{"formula": "NaMgPO4", "sg": "Pca21", "xc": "r²SCAN+rVV10", "net magnetization [μB per atom]": 0.00}